Calculated properties

formula, space group, theory, magnetic moment per atom [μB per atom]
tetragonal Cs₂Cu₂Cl₅, "P4/mmm, no. 123", r2SCAN+rVV10, 0.0
monoclinic Na₄Li₁₁Nb₅O₂₀, "P2/c, no. 13", HSE, 0.0